Crystal; Case; Method; Remark; Vacuum-level difference ΔE_vac between the two sides (absolute value) [eV]
unsupported (010) nanosheet comprising 6 cationic layers of orthorhombic Pca21-HfO2; polar axis c, with 1 H2O taken up on each face per 26 Å² cell; PBEsol on r2SCAN+rVV10 geometries; "not checked against measurements; sensitive to the arrangement of H"; 0.01
a free-standing (-101) film of 8 cation layers cut from monoclinic (P21/c) ZrO2; with 5 H2O taken up on each face per 35 Å² cell; PBEsol on r2SCAN+rVV10 geometries; "not checked against measurements; some molecules are loosely bound and turn easily; sensitive to the arrangement of H"; 0.00
isolated slab with 5 metal-atom layers built from bulk P21/c Hf0.5Zr0.5O2 in the (-111) orientation; Hf and Zr in alternate planes, with 4 HF taken up on each face per 44 Å² cell; PBEsol on r2SCAN+rVV10 geometries; "not checked against measurements; sensitive to the arrangement of H"; 0.10